First-principles data

Crystal & Case & Theory & Remark & Result \\
\hline
gas-phase oxidative addition CoCp(CO) + HBr → CoHCpBr(CO) & - & collision-limit rate theory on r²SCAN-D4//ωB97X-D3(BJ) & the same calculation in ωB97M-V missed its lab check on rates; no saddle was found, and the real rate may be far lower; a species has a lower, rearranged form; needs a change of spin, so may be far slower; another path, which needs no crossing of spins, may set the rate; may be far slower at low pressure & upper limit on log10 of the high-pressure limiting rate coefficient in cm³ molecule⁻¹ s⁻¹ for the singlet channel at 100 °C -9.5; upper limit on log10 of the high-pressure limiting rate coefficient in cm³ molecule⁻¹ s⁻¹ for the singlet channel at 200 °C -9.5; upper limit on log10 of the high-pressure limiting rate coefficient in cm³ molecule⁻¹ s⁻¹ for the singlet channel at 300 °C -9.4; upper limit on log10 of the high-pressure limiting rate coefficient in cm³ molecule⁻¹ s⁻¹ for the singlet channel at 400 °C -9.4 \\
hydroxylated monoclinic HfO2(-111), with 2.3 terminal OH and 2.3 bridging OH per nm² & band of the antisymmetric Hf-O stretch of O bonded to three Hf and Ti (mixed with the Hf-O stretch of O bonded to Hf and Ti; Ti-O stretch of O bonded to three Hf and Ti; one mode per cell) at the reacting site after the step O-H* + TiCl4 → O-TiCl3* + HCl, 1.3 nm² cell & PBEsol & not checked against measurements; the product may have lower forms; less sure, as it couples to atoms that were held & infrared band strength per cell for out-of-plane polarisation 7.1 km/mol \\
solution-phase Si-Si bond oxidation of SiH(SiH3)2-SiH3 (Si cluster model, oxidizer: H2O2, solvent: water) & 6 further explicit waters, etchant at 1 mol/L, an alternative to the lowest path found, one-step oxidation & ωB97M-V/C-PCM//B3LYP-D4 & this method missed its lab check & activation free energy at 25 °C (largest rise from the reactants or any earlier minimum) 134.4 kJ/mol \\
non-centrosymmetric orthorhombic Pca21 ZrO2 co-substituted with N on 1.56% of the anion positions and Cl on 1.56% of the anion positions & stress-free, Zr32O62NCl cell, single domain, axis 1 the long one and 3 along the polarization as counted from fluorite & r²SCAN+rVV10 & not checked against measurements & piezoelectric charge constant d33 -2.6 pm/V; piezoelectric charge constant d31 -2.7 pm/V; piezoelectric charge constant d32 -3.3 pm/V; piezoelectric charge constant d15 -3.2 pm/V; piezoelectric charge constant d24 8.3 pm/V; effective thin-film piezoelectric constant d33,f, clamped in plane, along c -4.46 pm/V \\
Si3H8* → SiH3SiHSiH3* + H* on the Si-terminated NbSi2(10-12) surface with 7.8 CH3O/nm² preadsorbed & 1.53 nm² cell & rev-vdW-DF2 & not checked against measurements; the surface itself rearranges; an adsorbed state may be short-lived; it may split as it lands; the layer rearranges into a higher form than its reference, and a lower one may exist & reaction energy with each species adsorbed separately 0.72 eV \\
CH3CH2I* → CH3CHI* + H* on Ru(0001) already carrying 2.9 × 10¹⁴ CH2CHCH2/cm² & 1.02 nm² cell & rev-vdW-DF2 & not checked against measurements; an adsorbed state may be short-lived & reaction energy with each species adsorbed separately 0.24 eV \\
a single Pd adatom at a close-packed step of Nb(110) & - & r²SCAN+rVV10 & this method missed its lab check on metal adatoms; the program warned about an electronic state; the slab's magnetism may be an artefact & step-foot adsorption energy, E_ads = E(slab+atom) − E(slab) − E(atom) -5.492 eV \\
transition state for the gas-phase protolysis reaction SiBr2(OCH3)2 + CH3OH → SiBr(OCH3)3 + HBr & singlet path & ωB97X-D3(BJ) & - & modulus of the imaginary frequency ω‡ 106 cm^-1; Σq_Hirshfeld (atoms of reactant 1) -0.28 e \\